DFT results

r²SCAN predicts that the neutral Ga vacancy (5-fold site) in Ca₂Ir₄Ga₃Sn (No. 115) (supercell size: 30 atoms) has an electronic DOS in a window of about ±0.4 eV centered on the Fermi energy of 0.486 states/eV per atom. WC gives SrAu3Zn2 (P6/mmm) an electronic DOS in a window of about ±0.4 eV centered on the Fermi energy of 0.381 states/eV per atom. r2SCAN+SOC predicts that the neutral N vacancy (next to 4 Nb and 2 Ta) in Ta₂NbCN₂ (No. 8) (supercell size: 36 atoms) has an electronic DOS in a window of about ±0.4 eV centered on the Fermi energy of 0.399 states/eV per atom. HSE12s gives neutral O in an interstitial position in Ti₃PtSe₆ (No. 148) (supercell size: 30 atoms) (remark: doubtful: the average over energy may be far from the value at the Fermi level itself, and can even change the other way) an electronic DOS in a window of about ±0.4 eV centered on the Fermi energy of 0.321 states/eV per atom. HSE06 gives Cu-site Ni in Sc₂Rh₅CuB₂ (No. 127) (1/4 substitution) an electronic DOS in a window of about ±0.4 eV centered on the Fermi energy of 0.345 states/eV per atom. r2SCAN-L gives Fe-site Sb (next to 8 Fe) in D03 Fe₃Ge (1/24 substitution) an electronic DOS in a window of about ±0.4 eV centered on the Fermi energy of 0.896 states/eV per atom, a degree of spin polarisation around EF of -40.21 %, a total magnetization of the cell of 48.17 μ_B and a maximum local spin moment of 2.638 μ_B. r²SCAN predicts that B-site Ga in YMn₂B₂ (No. 139) (1/10 substitution) has an electronic DOS in a window of about ±0.4 eV centered on the Fermi energy of 0.469 states/eV per atom, a degree of spin polarisation around EF of -19.19 %, a total magnetization of the cell of 21.49 μ_B and a maximum local spin moment of 2.370 μ_B. HSE12 gives the neutral Al vacancy in AuCu3-type PuAl₃ (supercell size: 32 atoms) (remark: not the ground state) an electronic DOS in a window of about ±0.4 eV centered on the Fermi energy of 0.296 states/eV per atom, a degree of spin polarisation around EF of -6.97 %, a total magnetization of the cell of 41.79 μ_B and a maximum local spin moment of 4.793 μ_B. r²SCAN gives a neutral Ge vacancy (4-fold site) in LiLaGe2 (Pnma) (32-atom cell) an electronic DOS in a window of about ±0.4 eV centered on the Fermi energy of 0.284 states/eV per atom. vdW-DF3-opt2 predicts that Mg₂Ni₃Si Laves phase has an electronic DOS in a window of about ±0.4 eV centered on the Fermi energy of 0.435 states/eV per atom. r²SCAN predicts that FeNiSnO₄ (No. 74) (remark: doubtful: the average over energy may be far from the value at the Fermi level itself, and can even change the other way) has an electronic DOS in a window of about ±0.4 eV centered on the Fermi energy of 0.180 states/eV per atom. r²SCAN gives a neutral Zr-on-Sc antisite (6-fold site) in Sc₂Zr₃Zn₂ (No. 160) (supercell size: 28 atoms) an electronic DOS in a window of about ±0.4 eV centered on the Fermi energy of 0.692 states/eV per atom. HISS gives Ta₂Mo₃CrC₆ (No. 156) an electronic DOS in a window of about ±0.4 eV centered on the Fermi energy of 0.301 states/eV per atom. mBEEF predicts that the neutral Pt vacancy in RuPtGa₂ (No. 123) (supercell size: 32 atoms) has an electronic DOS in a window of about ±0.4 eV centered on the Fermi energy of 0.299 states/eV per atom. r2SCAN+SOC gives Ta-site Hf in TiTaMoAl (No. 99) (1/8 substitution) an electronic DOS in a window of about ±0.4 eV centered on the Fermi energy of 0.535 states/eV per atom. optB88-vdW predicts that La₃NTeSe (No. 11) has an electronic DOS in a window of about ±0.4 eV centered on the Fermi energy of 0.443 states/eV per atom.